With MACE-MPA-0 (machine-learned potential), we obtain for Al₃In₂P₅ in R3̄m, #166 a ΔHf of -0.2 eV atom⁻¹.

Calculations on TlK₂PO₄ in Imm2, #44 with r²SCAN+D3(BJ)-ATM yield a ΔHf of -2.2 eV atom⁻¹.

With MS0, we obtain for Mn₄ZrMg in F4̄3m, #216 a ΔHf of 0.2 eV atom⁻¹.

With vdW-DF-C09, we obtain for CrMn₂Mo₃V₆ in Cmmm, #65 (remark: doubtful: it includes the strain energy of another functional's geometry) a ΔHf of -0.2 eV atom⁻¹.

Calculations on YAg₂CsCl₆ in R3̄, #148 with HSE06 yield a ΔHf of -1.7 eV atom⁻¹.

Calculations on SnZr₅ in Cmmm, #65 with LDA (remark: doubtful: it includes the strain energy of another functional's geometry) yield a ΔHf of -0.3 eV atom⁻¹.

Calculations on CdZn4Se3Te2 in R3m with N12 yield a ΔHf of -0.5 eV atom⁻¹.

With MACE-MPA-0 (machine-learned potential), we obtain for Ti2W in Cmcm a ΔHf of 0.1 eV atom⁻¹.

Calculations on InAgSeS in I2₁2₁2₁, #24 with r²SCAN yield a ΔHf of -0.6 eV atom⁻¹.

Calculations on NiCuGe₄ in R3̄m, #166 with RPA@r²SCAN yield a ΔHf of 0.1 eV atom⁻¹.

With GGA-PBEsol, we obtain for Hf4NiAl in I422 a ΔHf of -0.3 eV atom⁻¹.

With GGA-PBEsol, we obtain for Ca4CuZn in P4/mmm a ΔHf of -0.1 eV atom⁻¹.

With r²SCAN, we obtain for CdMgSTe in Pmm2 a ΔHf of -1.0 eV atom⁻¹.

Calculations on CsC₄N₃ in P1̄, #2 with GGA-PBEsol yield a ΔHf of 0.1 eV atom⁻¹.

With SevenNet-l3i5 (machine-learned potential), we obtain for Sr₂LiNSe in P4/mmm, #123 a ΔHf of -1.1 eV atom⁻¹.

With WC, we obtain for AlTl₂KF₆ in Fm3̄m, #225 a ΔHf of -2.7 eV atom⁻¹.

With HSE06, we obtain for CuSbSiTe₄ in I4̄, #82 a ΔHf of 0.0 eV atom⁻¹.

With PET-OMAD-S (machine-learned potential), we obtain for SnMo₂C in P6̄m2, #187 a ΔHf of 0.1 eV atom⁻¹.

As measured, TiO2 (rutile, P42/mnm) has a formation enthalpy of -944 kJ/mol (298 K). Calculations on titanium dioxide in Ibam, #72 with r²SCAN yield a ΔHf of -3.2 eV atom⁻¹.

With PBEsol+SOC, we obtain for GaCuMo₄ in I422, #97 (remark: doubtful: it includes the strain energy of another functional's geometry) a ΔHf of 0.2 eV atom⁻¹.

Calculations on AuCs₂Cl in Fm3̄m, #225 with HSE06 yield a ΔHf of -1.1 eV atom⁻¹.

With vdW-DF2, we obtain for Mg3ZnSe4 in Amm2 a ΔHf of -1.3 eV atom⁻¹.

Calculations on MgBa₃Ge₂ in Pn3̄m, #224 with SOGGA (remark: doubtful: it includes the strain energy of another functional's geometry) yield a ΔHf of -0.3 eV atom⁻¹.

Calculations on Ru₂Ca₅Sr₃N₈ in P1, #1 with HSE06 yield a ΔHf of -0.5 eV atom⁻¹.

Calculations on ZnRh₂Nb in I4/mmm, #139 with LDA (remark: doubtful: it includes the strain energy of another functional's geometry) yield a ΔHf of -0.5 eV atom⁻¹.

Calculations on TiHfB₄ in P6/mmm, #191 with HSE06 yield a ΔHf of -1.1 eV atom⁻¹.

With r²SCAN, we obtain for Pd₂AuNi₅ in Cmmm, #65 a ΔHf of 0.1 eV atom⁻¹.

Calculations on CuGe2As3 in Cc with vdW-DF3-opt2 (remark: doubtful: it includes the strain energy of another functional's geometry) yield a ΔHf of 0.0 eV atom⁻¹.

With r²SCAN+rVV10, we obtain for Ca4NSbTe in Cmcm a ΔHf of -1.5 eV atom⁻¹.

Calculations on SnY₂Se₄ in C2/m, #12 with PET-OMAD-S (machine-learned potential) yield a ΔHf of -1.4 eV atom⁻¹.

With HSE06, we obtain for CdZn₅MgSe₇ in Cm, #8 a ΔHf of -0.9 eV atom⁻¹.

With GGA-PBEsol, we obtain for Cu2InAlTeSe3 in P1 a ΔHf of -0.4 eV atom⁻¹.